Formula & Space group & Functional & Atomic volume [Å3/atom] \\
\hline
Sr$_{2}$MgSe$_{3}$ & P$\bar{3}$m1, trigonal & DFT-r2SCAN & 27 \\